Crystal  Symmetry  Theory  Result
NiAgAu2  P4/mmm  DFT-r2SCAN  absorption of a small sphere in water (400 to 700 nm) 20 μm²/μm³; absorption of a small sphere in water (700 to 1350 nm) 4.0 μm²/μm³
niobium dioxide fluoride (NbO2F)  Ima2, No. 46  DFT-r2SCAN  hole mass (along c) 1.9 m_e; hole mass (along a) 2.8 m_e; hole mass (along b) 2.9 m_e
Pd3MgBa2Sb4  P-4m2, No. 115  r2SCAN+rVV10  states at Fermi level with spin-orbit coupling 0.33 per eV per atom
PtPd2Zr  Cmcm, No. 63  DFT-r2SCAN  interband ε2 (0.5 eV) 15; interband ε2 (0.75 eV) 14; interband ε2 (1 eV) 22; interband ε2 (1.25 eV) 28; interband ε2 (1.5 eV) 25; interband ε2 (2 eV) 29
La8CuSn2  C2/m  DFT-r2SCAN  states at the Fermi level 0.96 per eV per atom
C18H38Cl4CrO4Zn2  P-1  r2SCAN+rVV10  elastic constant (C24) -1.5 GPa; elastic constant (C25) -1.8 GPa; elastic constant (C26) 2.5 GPa; elastic constant (C34) -3.1 GPa; elastic constant (C35) 2.2 GPa; elastic constant (C36) -1.5 GPa
AlAu2Mg8  Imm2, No. 44  DFT-r2SCAN  mean Bader basin volume (Mg) 7.5 Å³; mean Bader basin volume (Au) 52.8 Å³; mean Bader basin volume (Al) 52.0 Å³
BaBiO(BO3)  Pnma  DFT-r2SCAN  hole mass (along c) 5.0 m_e; hole mass (along b) 6.3 m_e; hole mass (along a) 7.9 m_e
Al3Ta2Ti4C3  C2/c, No. 15  DFT-r2SCAN  resistivity times mean free path along worst axis 21.5 ×10⁻¹⁶ Ω m²
C7H9AuCl2N  C2/m, No. 12  r2SCAN+rVV10  energy of formation -0.17 eV per atom
TlY(SeO4)2  C2/m  DFT-r2SCAN  nearest neighbours (Se–O) 1.61 Å; nearest neighbours (Y–O) 2.21 Å; nearest neighbours (Tl–O) 2.96 Å
barium hydroxide bromide (Ba(OH)Br)  Pnma, No. 62  DFT-r2SCAN  gap slope with pressure 137 meV/GPa; calculated gap slope with log volume -3.21 eV; calculated least direct gap slope with log volume -3.21 eV; hydrostatic bulk modulus 23.5 GPa
GaMgLa  P-62m, No. 189  DFT-r2SCAN  interband ε2 (3 eV) 11; interband ε2 (5 eV) 8.0
TcCs2O4  Pnma, No. 62  DFT-r2SCAN  calculated band gap 0.54 eV
Rh2VTa  P4/mmm, No. 123  DFT-r2SCAN  interband ε2 (3 eV) 24; interband ε2 (5 eV) 13
Mg3Au2In  Pmc21  DFT-r2SCAN  states at Fermi level with spin-orbit coupling 0.27 per eV per atom
ReNaO2F4  P-421m, No. 113  r2SCAN+rVV10  volume 13.8 Å³ per atom
Al7Pd  Cmcm, No. 63  DFT-r2SCAN  interband ε2 (3 eV) 9.0; interband ε2 (5 eV) 3.4
Ta7BiO19  P-6c2, No. 188  r2SCAN shifted to the HSE06 gap  refractive index at 589 nm (across c) 2.28; refractive index at 589 nm (along c) 2.34
TlHBr  Immm, No. 71  r2SCAN+rVV10 shifted to the HSE06 gap  refractive index at long wavelengths 2.08; electronic permittivity 4.31; refractive index at 589 nm 2.18; birefringence at long wavelengths 0.072; birefringence at 589 nm 0.089; Abbe number 14
AuSbSe  C2/c, No. 15  r2SCAN+rVV10  hole mass (at 7° from the normal to the ab plane) 0.17 m_e; hole mass (along b) 0.53 m_e; hole mass (at 7° from a) 1.1 m_e
GaFe7N2  Fm-3m, No. 225  DFT-r2SCAN  net moment 1.75 μB per atom
CuHo2SrO5  Pnma, No. 62  r2SCAN+U  mean field temperature without 4f moments 28 K; Curie Weiss temperature without 4f moments -31 K; magnon bandwidth 15 meV; fastest magnon speed 12 km/s; slowest magnon speed 1.4 km/s
Ni3IrGe4  Pm  DFT-r2SCAN  colour CIELAB (L*) 77; colour CIELAB (a*) 0.00; colour CIELAB (b*) 3; colour CIELAB (C*) 3